ligand-dissociation step Ir(CF3C(O)CC(CF3)O)* ⟶ Ir* + CF3C(O)CC(CF3)O* at the Ir(100) surface by rev-vdW-DF2 (remark: this method missed its lab check) -> forward barrier Ea,fwd, referenced to the adsorbed reactant 0.97 eV
the reaction MoH2(Cp)* → MoH2* + (Cp)* on Si-terminated Mo5Si3(110) by r2SCAN+rVV10//rev-vdW-DF2 (remark: the same calculation in rev-vdW-DF2 missed its lab check; the saddle has no imaginary mode on a rigid slab; the barrier may be far too high, as the path may not begin at the reactant's lowest pose) -> forward barrier Ea,fwd, referenced to the adsorbed reactant 2.61 eV
SiH4(a) → SiH3(a) + H(a) on Si-terminated TaSi2(10-12) predosed to a coverage of 6.5 I atoms/nm², 1.53 nm² cell by RPBE//rev-vdW-DF2 (remark: the surface itself rearranges; an adsorbed state may be short-lived; the barrier may be far too high, as the path may not begin at the reactant's lowest pose; the layer rearranges into a higher form than its reference, and a lower one may exist; the search may have missed a lower arrangement of the layer; getting through the layer probably has a higher barrier) -> forward barrier Ea,fwd, referenced to the adsorbed reactant 1.81 eV
*Pt(CH2CHCH2) → *Pt + *CH2CHCH2 on Pt(111) by RPBE//rev-vdW-DF2 -> forward barrier Ea,fwd, referenced to the adsorbed reactant 1.02 eV